PET-OMAD-S (machine-learned potential) gives Tl2ZnGeSe4 in I-42m an arithmetic mean of the Voigt and Reuss shear moduli of 14.35 GPa, a Hill-averaged Young's modulus of 37.30 GPa, a single-crystal elastic constant C11 of 47.30 GPa, a single-crystal elastic constant C12 of 18.74 GPa, a single-crystal elastic constant C13 of 18.25 GPa and a single-crystal elastic constant C33 of 82.56 GPa.
MACE-MPA-0 (machine-learned potential) predicts that tetragonal scandium tantalum oxide (ScTaO₄) in I4̄m2, No. 119 has an arithmetic mean of the Voigt and Reuss shear moduli of 55.52 GPa, a Hill-averaged Young's modulus of 149.8 GPa, a single-crystal elastic constant C11 of 337.2 GPa, a single-crystal elastic constant C12 of 103.9 GPa, a single-crystal elastic constant C13 of 116.4 GPa and a single-crystal elastic constant C33 of 189.5 GPa.
LDA gives tetragonal Pb₂Se₂SnTe in I4/mmm, No. 139 an arithmetic mean of the Voigt and Reuss shear moduli of 29.83 GPa, a Hill-averaged Young's modulus of 75.90 GPa, a single-crystal elastic constant C11 of 94.99 GPa, a single-crystal elastic constant C12 of 60.56 GPa, a single-crystal elastic constant C13 of 9.99 GPa and a single-crystal elastic constant C33 of 148.2 GPa.
PET-MAD-S 1.6 (machine-learned potential) gives monoclinic ordered Mg₀.₇₅Zn₀.₂₅Sn₀.₅Si₀.₅N₂ in C2, No. 5 an arithmetic mean of the Voigt and Reuss shear moduli of 87.12 GPa, a Hill-averaged Young's modulus of 220.2 GPa, a maximum zone-centre vibrational frequency of the computational cell of 813.1 cm-1, a Mg₂SnSiN₄–Zn₂SnSiN₄ mixing energy (I4̄ endmembers as reference) of -1.110 meV atom⁻¹, a Poisson's ratio (Voigt–Reuss–Hill average) of 0.264 and a polycrystalline longitudinal sound velocity of 7.624 km s⁻¹.
PET-OMat-S (machine-learned potential) gives orthorhombic platinum palladium silicide (PtPdSi₂) in Pmn2₁, No. 31 an arithmetic mean of the Voigt and Reuss shear moduli of 64.87 GPa, a Hill-averaged Young's modulus of 171.1 GPa, a Poisson's ratio (Voigt–Reuss–Hill average) of 0.319, a polycrystalline longitudinal sound velocity of 5.000 km s⁻¹, a polycrystalline shear wave velocity of 2.578 km s⁻¹ and a Debye characteristic temperature from elastic data of 346.9 K.
MACE-MPA-0 (machine-learned potential) gives hexagonal C₂SiTa in P6₃mc, No. 186 an arithmetic mean of the Voigt and Reuss shear moduli of 55.68 GPa, a Hill-averaged Young's modulus of 150.0 GPa, a single-crystal elastic constant C11 of 267.3 GPa, a single-crystal elastic constant C12 of 115.3 GPa, a single-crystal elastic constant C13 of 117.5 GPa and a single-crystal elastic constant C33 of 234.5 GPa.
PET-OMat-S (machine-learned potential) predicts that rhombohedral Ag-Bi compound Ag₅Bi in R32, No. 155 has an arithmetic mean of the Voigt and Reuss shear moduli of 17.51 GPa, a Hill-averaged Young's modulus of 48.44 GPa, a single-crystal elastic constant C11 of 85.35 GPa, a single-crystal elastic constant C12 of 59.39 GPa, a single-crystal elastic constant C13 of 57.10 GPa and a single-crystal elastic constant C33 of 106.2 GPa.
SevenNet-l3i5 (machine-learned potential) predicts that orthorhombic cobalt nickel boride (CoNiB) in Ima2, No. 46 has an arithmetic mean of the Voigt and Reuss shear moduli of 102.0 GPa, a Hill-averaged Young's modulus of 270.5 GPa, a Poisson's ratio (Voigt–Reuss–Hill average) of 0.325, a polycrystalline longitudinal sound velocity of 6.936 km s⁻¹, a polycrystalline shear wave velocity of 3.531 km s⁻¹ and a Debye characteristic temperature from elastic data of 573.1 K.
PET-OMat-S (machine-learned potential) gives orthorhombic vanadium tungsten cobalt silicide (VWCo₂Si₂) in Pmc2₁, No. 26 an arithmetic mean of the Voigt and Reuss shear moduli of 124.8 GPa, a Hill-averaged Young's modulus of 317.4 GPa, a Poisson's ratio (Voigt–Reuss–Hill average) of 0.272, a polycrystalline longitudinal sound velocity of 6.591 km s⁻¹, a polycrystalline shear wave velocity of 3.689 km s⁻¹ and a Debye characteristic temperature from elastic data of 529.0 K.
MACE-MPA-0 (machine-learned potential) gives AlIn3Sb3N in R3m an arithmetic mean of the Voigt and Reuss shear moduli of 16.08 GPa, a Hill-averaged Young's modulus of 43.69 GPa, a maximum zone-centre vibrational frequency of the computational cell of 550.5 cm-1 and an In₄Sb₃N–Al₄Sb₃N mixing energy (P4̄3m endmembers as reference) of -15.26 meV atom⁻¹.
SevenNet-0 (machine-learned potential) predicts that rock-salt CaSe in Fm-3m has an arithmetic mean of the Voigt and Reuss shear moduli of 24.37 GPa, a Hill-averaged Young's modulus of 61.91 GPa, a single-crystal elastic constant C11 of 86.02 GPa, a single-crystal elastic constant C12 of 24.42 GPa, a single-crystal elastic constant C44 of 20.82 GPa and a Poisson's ratio (Voigt–Reuss–Hill average) of 0.271.
PET-OMat-S (machine-learned potential) gives monoclinic Pb₃S₂Se₃Sn₂ in Cm, No. 8 an arithmetic mean of the Voigt and Reuss shear moduli of 15.69 GPa, a Hill-averaged Young's modulus of 41.12 GPa, a maximum zone-centre vibrational frequency of the computational cell of 190.0 cm-1, a Pb₃Sn₂S₅–Pb₃Sn₂Se₅ mixing energy (C2/m endmembers as reference) of 4.481 meV atom⁻¹, a Poisson's ratio (Voigt–Reuss–Hill average) of 0.311 and a polycrystalline longitudinal sound velocity of 2.894 km s⁻¹.
PET-MAD-S 1.6 (machine-learned potential) predicts that Ga3Al3P2As4 in P3m1 has an arithmetic mean of the Voigt and Reuss shear moduli of 42.98 GPa, a Hill-averaged Young's modulus of 107.3 GPa, a single-crystal elastic constant C11 of 134.0 GPa, a single-crystal elastic constant C12 of 47.54 GPa, a single-crystal elastic constant C13 of 29.68 GPa and a single-crystal elastic constant C33 of 156.5 GPa.
SevenNet-l3i5 (machine-learned potential) gives rhombohedral ordered CdHf₀.₅Ti₀.₅O₃ in R3, No. 146 an arithmetic mean of the Voigt and Reuss shear moduli of 63.74 GPa, a Hill-averaged Young's modulus of 168.2 GPa, a maximum zone-centre vibrational frequency of the computational cell of 741.6 cm-1, a Poisson's ratio (Voigt–Reuss–Hill average) of 0.319, a polycrystalline longitudinal sound velocity of 5.712 km s⁻¹ and a polycrystalline shear wave velocity of 2.942 km s⁻¹.
PET-OMAD-S+D3(BJ) (machine-learned potential) gives MoSeTe in Pm an arithmetic mean of the Voigt and Reuss shear moduli of 39.28 GPa, a Hill-averaged Young's modulus of 98.84 GPa and a Poisson's ratio (Voigt–Reuss–Hill average) of 0.258.
PET-MAD-S 1.6+D3(BJ) (machine-learned potential) predicts that monoclinic AlGa₃InN₈Y₃ in Pm, No. 6 has an arithmetic mean of the Voigt and Reuss shear moduli of 46.51 GPa, a Hill-averaged Young's modulus of 125.9 GPa, a maximum zone-centre vibrational frequency of the computational cell of 805.7 cm-1, an In₄Ga₃AlN₈–Y₄Ga₃AlN₈ mixing energy (Pm endmembers as reference) of 0.444 meV atom⁻¹, a Poisson's ratio (Voigt–Reuss–Hill average) of 0.354 and a polycrystalline longitudinal sound velocity of 6.178 km s⁻¹.
MACE-MPA-0+D3(BJ) (machine-learned potential) predicts that monoclinic N₂OSiTi in Cc, No. 9 (remark: doubtful: it relaxed to a cell whose proportions differ from the given one's by over 8%) has an arithmetic mean of the Voigt and Reuss shear moduli of 51.19 GPa, a Hill-averaged Young's modulus of 132.3 GPa, a maximum zone-centre vibrational frequency of the computational cell of 929.2 cm-1, a Poisson's ratio (Voigt–Reuss–Hill average) of 0.292, a polycrystalline longitudinal sound velocity of 7.651 km s⁻¹ and a polycrystalline shear wave velocity of 4.147 km s⁻¹.
PBEsol gives rhombohedral ordered Cd₀.₅Zn₀.₅O in R3m, No. 160 (remark: doubtful) an arithmetic mean of the Voigt and Reuss shear moduli of 23.33 GPa, a Hill-averaged Young's modulus of 65.66 GPa, a single-crystal elastic constant C11 of 151.2 GPa, a single-crystal elastic constant C12 of 90.39 GPa, a single-crystal elastic constant C13 of 94.50 GPa and a single-crystal elastic constant C33 of 212.6 GPa.
PET-OMat-S (machine-learned potential) predicts that Ni6Al2In7 in R3 has an arithmetic mean of the Voigt and Reuss shear moduli of 49.21 GPa, a Hill-averaged Young's modulus of 126.8 GPa, a maximum zone-centre vibrational frequency of the computational cell of 294.1 cm-1, a Ni₂In₃–Ni₂Al₃ mixing energy (P3̄m1 endmembers as reference) of 44.20 meV atom⁻¹, a Poisson's ratio (Voigt–Reuss–Hill average) of 0.289 and a polycrystalline longitudinal sound velocity of 4.620 km s⁻¹.
MACE-MPA-0 (machine-learned potential) gives monoclinic Co-Pd-Ni compound CoPdNi₂ in C2/m, No. 12 an arithmetic mean of the Voigt and Reuss shear moduli of 89.71 GPa, a Hill-averaged Young's modulus of 232.9 GPa, a Poisson's ratio (Voigt–Reuss–Hill average) of 0.298, a polycrystalline longitudinal sound velocity of 5.699 km s⁻¹, a polycrystalline shear wave velocity of 3.057 km s⁻¹ and a Debye characteristic temperature from elastic data of 441.2 K.
PET-MAD-S 1.6 (machine-learned potential) gives monoclinic GeSi₅Ta₃ in C2, No. 5 an arithmetic mean of the Voigt and Reuss shear moduli of 133.8 GPa and a Hill-averaged Young's modulus of 315.1 GPa.
PET-OMat-S (machine-learned potential) gives Al2AsSb in P3m1 an arithmetic mean of the Voigt and Reuss shear moduli of 31.99 GPa, a Hill-averaged Young's modulus of 80.79 GPa, a single-crystal elastic constant C11 of 102.6 GPa, a single-crystal elastic constant C12 of 38.38 GPa, a single-crystal elastic constant C13 of 27.99 GPa and a single-crystal elastic constant C33 of 117.0 GPa.
SevenNet-0 (machine-learned potential) predicts that tetragonal copper magnesium cadmium phosphide (Cu₃MgCd₂P₄) in P4̄2m, No. 111 has an arithmetic mean of the Voigt and Reuss shear moduli of 19.54 GPa, a Hill-averaged Young's modulus of 54.20 GPa and a maximum zone-centre vibrational frequency of the computational cell of 332.6 cm-1.
PET-OMAD-S (machine-learned potential) gives monoclinic ordered Sn₀.₂Ge₀.₁Si₀.₇ in Cm, No. 8 an arithmetic mean of the Voigt and Reuss shear moduli of 37.64 GPa, a Hill-averaged Young's modulus of 96.09 GPa, a Poisson's ratio (Voigt–Reuss–Hill average) of 0.276 and an empirical Vickers hardness estimate of 5.684 GPa.